Simulation summary

With HSE06, we obtain for PbCdSn2Se4 in P2/m, No. 10 (+1.5% [100] uniaxial strain, lateral dimensions fixed) a computed band gap of 0.00 eV.
Calculations on ScIr2In in Fm-3m, No. 225 with SevenNet-0 (machine-learned potential) yield an atomic volume of 16.9 Å³/atom.
With HSE06, we obtain for Ti2N in P-3m1, No. 164 a lowest optical phonon frequency at Γ (imaginary shown as negative) of 209.1 cm⁻¹.
With GGA-PBEsol, we obtain for In2ZnHfN4 in Pm, No. 6 a transverse elastic wave velocity in the polycrystal of 2.575 km/s and a Debye temperature derived from elastic moduli of 353.8 K.
With r²SCAN, we obtain for ordered Ga0.75Al0.25As in Amm2, No. 38 an atomic volume of 22.8 Å³/atom.
Calculations on Ta4SbC2As in P-6m2, No. 187 with GGA-PBEsol yield a bulk modulus B0 of 215 GPa.
With r²SCAN+SOC, we obtain for VMoSi2C4 in P3m1, No. 156 (under 4 GPa) a mean density of states in a window of roughly ±0.2 eV centred on EF of 0.424 states/eV per atom.
Calculations on MgBiSbF12 in P1, No. 1 ((001) in-plane biaxial strain of +1.5%) with r²SCAN+D3(BJ) yield a maximum first-shell F–neighbour separation r_max of 2.070 Å and a strain perpendicular to the (001) plane of -1.009 %.
Calculations on MgNbZn2 in Fm-3m, No. 225 with r²SCAN yield a mean density of states in a window of roughly ±0.2 eV centred on EF of 0.898 states/eV per atom, a Fermi velocity averaged over the Fermi surface of 3.076 10⁵ m/s, an orientationally averaged unscreened plasma frequency of 4.530 eV and an orientationally averaged ρλ figure of merit of 10.52 10⁻¹⁶ Ω m².
With PBEsol0, we obtain for Ca6ZrSe8 in Fm-3m, No. 225 a computed band gap of 3.15 eV.
Calculations on Rb2RuClBr5 in I4mm, No. 107 with GGA-PBEsol yield a lowest optical phonon frequency at Γ (imaginary shown as negative) of 24.42 cm⁻¹.
Calculations on HfZrTiTe6 in P312 with rVV10 yield a bulk modulus B0 of 31 GPa.